Task: estimate the HSE result for the (001) surface of cubic RbBH4 [F-43m] (13.9 Å film).
Answer: ionisation energy 7.5 eV

Q: What does HSE give for the (010) surface of Sr3P4 [Fdd2] (8.6 Å film)?
A: The ionisation energy is 3.5 eV.

Task: estimate the GGA-PBE result for the (110) face of orthorhombic tridymite (silicon dioxide) [#20] (13.1 Å slab).
Answer: ionisation energy 6.5 eV
Measurements on SiO2 (amorphous) find an ionisation energy of 9.4 eV.

Task: estimate the LAK result for the (100) face of Al₅As₂Sb₃ [#119] (6.3 Å slab).
Answer: ionisation energy 5.0 eV

Task: estimate the GGA-PBEsol result for the (112̄0) face of cadmium germanium nitride [#156] (6.6 Å slab).
Answer: ionisation energy 5.2 eV

Task: estimate the GGA-PBEsol result for the (11-20) surface of GaAlP2 [P3m1] (5.8 Å film).
Answer: ionisation energy 5.7 eV

Q: What does r2SCAN+D3(BJ) give for the (112̄0) face of CuPt-ordered InAlP₂ [#160] (8.0 Å slab)?
A: The ionisation energy is 5.8 eV.

Q: What does HSE give for a free-standing 2D crystal of boron monophosphide [#194] (3-layer-thick film)?
A: The ionisation energy is 5.5 eV.

Q: What does LDA give for a free-standing 2D crystal of HfZrP₂Cl₂ [#6] (2-layer-thick film) (remark: doubtful)?
A: The ionisation energy is 6.7 eV.

Q: What does PBE+D3(BJ) give for a free-standing 2D crystal of indium aluminum sulfide (InAlS₃) [#8] (1 layer thick) (remark: doubtful)?
A: The ionisation energy is 6.5 eV.

Task: estimate the HSE06@PBE result for the (101̄0) face of 2H-carborundum [#186] (hydrogen-terminated film, 8.0 Å thick).
Answer: ionisation energy 5.6 eV

Q: What does PBE+D3(BJ) give for a free-standing 2D crystal of Cu₂WS₂Se₂ [#42] (1 layer thick) (remark: doubtful)?
A: The ionisation energy is 5.3 eV.

Task: estimate the r2SCAN+D3(BJ)-ATM result for the (112̄0) face of MgZn₃S₂Se₂ [#156] (4.0 Å slab).
Answer: ionisation energy 6.4 eV

Task: estimate the SCAN result for the (112̄0) face of gallium tantalum carbide (GaTaC₂) [#160] (8.6 Å slab).
Answer: ionisation energy 4.4 eV

Task: estimate the GGA-PBEsol result for the (010) face of cadmium mercury zinc telluride (CdHg₂Zn₂Te₅) [#44] (8.9 Å slab).
Answer: ionisation energy 5.0 eV

Task: estimate the GGA-PBEsol result for the (112̄0) face of zinc silicon nitride [#156] (4.6 Å slab).
Answer: ionisation energy 5.6 eV